DFT results

ordered Ta$_{0.5}$Nb$_{0.5}$W$_7$ (Cmmm), v$_{W}^{×}$ defect (site 3 of 6), supercell size: 32 atoms
functional: r2SCAN meta-GGA
average nearest-neighbor outward relaxation at the defect site: -0.038 Å
maximum displacement of a host atom from its unrelaxed position: 0.058 Å

Ni2Sn3 (R-3c)
functional: DFT-LDA
remark: without LO-TO splitting
highest phonon wavenumber at q = 0 (without LO–TO splitting): 248 1/cm

Mg4VO5 (I4/m), (001) surface, 4.2 Å film
functional: HSE06 hybrid DFT
remark: not the ground state
highest spin moment of any atom: 2.408 Bohr magnetons

hexagonal GaInO$_3$ (P6$_3$/mmc), Co$_{Ga}$ defect, on 1 of 8 sublattice sites
functional: r²SCAN+rVV10
ΔE$_{sub}$: 3.07 eV

Cd$_2$S$_7$Zn$_5$ (Cm)
functional: r2SCAN meta-GGA
unit cell dimension a: 12.96 Å
lattice constant b: 3.888 Å
lattice parameter c: 11.76 Å

YPd5Te (P4/mmm), La substituting for Y, 1 in 4
functional: DFT (PBEsol)
ΔE$_{sub}$: 0.60 eV

Ag$_2$In$_3$SnZr$_2$ (Fmmm)
functional: DFT-LDA
calculated electronic band gap: 0.00 eV

Mg2Cd4SeTe5 (P3m1), neutral Cd-on-Te antisite (site 2 of 5), 48-atom cell
functional: r2SCAN meta-GGA
average nearest-neighbor outward relaxation at the defect site: 0.022 Å
maximum displacement of a host atom from its unrelaxed position: 0.182 Å

O$_4$SnZn$_2$ (Cmmm), P$_{O}$ defect (3-fold site), on 1 of 16 sublattice sites
functional: MACE-MPA-0 (machine-learned potential)
ΔE$_{sub}$: 4.32 eV

Pb2SeTe (Pmmn), I substituting for Te, 1 in 8
functional: DFT (PBEsol)
calculated energy gap between occupied and unoccupied states: 0.000 eV

Ba$_2$O$_4$Si (010) surface (P2$_1$/m), 14.2 Å slab
functional: HSE06 hybrid DFT
mean nearest-neighbour distance: 1.914 Å
z$_{max}$ − z$_{min}$ of the slab's atomic positions: 13.62 Å
minimum distance between any two atoms: 1.616 Å

PbSe$_5$Sr$_4$ (100) surface (I4/m), 19.6 Å slab
functional: HISS+SOC
E$_{vac}$ − E$_{CBM}$: 2.57 eV

RbKMgH4 (I4mm), (100) surface, 6.1 Å film
functional: HSE06 hybrid DFT
ionization potential (IP): 3.98 eV

Hf$_3$O$_7$Pb (P2$_1$/m)
functional: r2SCAN meta-GGA
mean separation ⟨d⟩ between hafnium and its 6 closest neighbors: 2.090 Å

rhombohedral perovskite CuLaO$_3$
functional: AM05
DOS within ~0.4 eV of E$_F$: 0.268 states/eV per atom

Au$_3$InPd (110) surface (Cmcm), 8.0 Å slab
functional: DFT (PBEsol)
work function φ: 4.82 eV